Simulation summary

Ti<sub>2</sub>Rb<sub>2</sub>Se<sub>5</sub> (C2/c); r2SCAN+rVV10; volume: 28.4 Å³ per atom